Simulation summary

## octafluorocyclobutane adsorbed on GaN(0001), with OH on three in four of the top Ga atoms and H2O on the rest, coverage 0.95 per nm², intact
RPBE-D3//r2SCAN+rVV10 results
remark: not checked against measurements; the slab has an unscreened polarization field; the surface is metastable, as it has a lower form
ΔE_ads (negative means binding): -0.21 eV

## conversion of aqueous [Hf(C₄H₄O₆)(H₂O)₆]²⁺ to [Hf(C₄H₃O₆)(H₂O)₅]⁺ and H⁺ accompanied by loss of one H₂O, ligand, in any protonation state: L-tartrate
r2SCAN-D4/SMD//B3LYP-D4 with 12 explicit outer waters results
remark: the same calculation in ωB97M-V/SMD missed its lab check; the method's mean absolute error on like measurements is 2.6 log units
acid dissociation constant (pKa) at 25 °C: -4.0